Calculated properties

We ran r2SCAN+rVV10 on Hf(NMe2)4 adsorbed on fluorinated anatase TiO2(101), with 5.2 terminal F and 5.2 bridging F per nm² (coverage 0.86 per nm², intact) (remark: the gap nearly closes, so it's sensitive to the cell and method; at best metastable, as a reacted form is lower in r2SCAN+rVV10) and found that its nonlocal dispersion term of the adsorption energy is -0.70 eV.